Simulation summary

Crystal	Space group	System	Theory	Result
Mg6SeS2Te3	P31m	+1% isotropic strain within the (0001) plane	DFT-r2SCAN	energy difference ΔE with respect to the unstrained lattice 1.311 meV per atom; mean in-plane stress (negative in compression) 0.756 GPa
pyrochlore Ta2Pb2O7	Fd-3m	-	MACE-MPA-0 (machine-learned potential)	G_VRH 77.99 GPa; modulus of elasticity (Hill average) 202.9 GPa; c11 255.4 GPa; c12 126.9 GPa; c44 88.75 GPa; Voigt-Reuss-Hill Poisson ratio ν_VRH 0.301
ZnTi3N2	P6_3/mmc	-	DFT-PBEsol	calculated energy gap 0.0 eV
MoW2Al6	C222	at 6 GPa	WC	calculated energy gap 0.0 eV
AlIn3N2As2	Pm	at the lattice parameters of Ga3AlN2As2	TASK	DOS near EF (about ±0.2 eV) 0.102 states/eV per atom
Pt7Mn	Cmmm	+1.5% biaxial strain parallel to (001), zero out-of-plane strain	mBEEF	magnetic moment 0.6 Bohr magnetons per atom
SrCaZr2O6	P4/mmm	-	DFT-r2SCAN	E_f -3.5 eV/atom
AlSH	P1	-	evGW@r2SCAN	calculated energy gap 4.0 eV